First-principles data

* MnZnOS (P3m1, No. 156): PBE shear modulus (VRH average) 27.16 GPa, modulus of elasticity (Hill average) 73.56 GPa, C11 131.5 GPa, C12 69.13 GPa, C13 55.85 GPa, C33 131.8 GPa
* Cd2Zn3Te5 (R3m): Stillinger-Weber (force field) shear modulus (VRH average) 20.58 GPa, modulus of elasticity (Hill average) 54.21 GPa, C11 84.47 GPa, C12 37.89 GPa, C13 31.60 GPa, C33 74.81 GPa
* Cd3SnTe4 (I4/mmm, No. 139): PET-OMAD-S (machine-learned potential) shear modulus (VRH average) 23.31 GPa, modulus of elasticity (Hill average) 60.45 GPa, highest phonon frequency at q = 0 for the cell used in the calculation 126.0 1/cm, energy difference ΔE with respect to the P4/mmm ordered configuration -5.491 meV/atom, Poisson's ratio ν_H in the Hill approximation 0.296, longitudinal sound speed in the polycrystalline material 3.340 km s⁻¹
* CdZnGa4O8 (F-43m, No. 216): PBEsol shear modulus (VRH average) 64.48 GPa, modulus of elasticity (Hill average) 172.6 GPa, C11 229.8 GPa, C12 152.2 GPa, C44 90.64 GPa
* Fe4CoPt5 (P4/mmm, No. 123): EAM (force field) shear modulus (VRH average) 59.35 GPa, modulus of elasticity (Hill average) 163.2 GPa, C11 324.1 GPa, C12 146.9 GPa, C13 197.1 GPa, C33 235.0 GPa
* rock-salt SrS (Fm-3m): PBEsol shear modulus (VRH average) 34.69 GPa, modulus of elasticity (Hill average) 85.51 GPa, C11 122.9 GPa, C12 18.52 GPa, C44 26.23 GPa
* LaYMn2O6 (P-3m1, No. 164): SevenNet-l3i5 (machine-learned potential) shear modulus (VRH average) 56.26 GPa, modulus of elasticity (Hill average) 149.3 GPa, C11 198.2 GPa, C12 103.6 GPa, C13 117.5 GPa, C33 225.0 GPa
* PbHgTe2 (R-3m): PET-MAD-S 1.6 (machine-learned potential) shear modulus (VRH average) 5.44 GPa, modulus of elasticity (Hill average) 15.68 GPa, C11 56.52 GPa, C12 40.35 GPa, C13 34.82 GPa, C33 60.38 GPa